Calculated properties

## Li6Cl5I (space group Cmmm)
PET-OMat-S (machine-learned potential) results
lowest optical phonon at the zone centre (negative if imaginary): -100.4 cm⁻¹

## La3Al (space group Pm-3m)
GGA-PBEsol results
density: 6.334 g/cm³
mean distance to the nearest neighbour: 3.452 Å
lattice constant a: 4.882 Å
mean distance from the Al site to its 12 nearest neighbours: 3.452 Å
expt.: density 5.576 g/cm³ (cubic, X-ray density), a = 5.093 Å (Cu3Au type)